Simulation summary

Q: What does DFT (r2SCAN) give for Au2Zn8Sn (space group C2/m)?
A: The CIELAB lightness is 95, the colour parameter a* is 0.00, the CIELAB b* is 1 and the metric chroma C*ab is 1.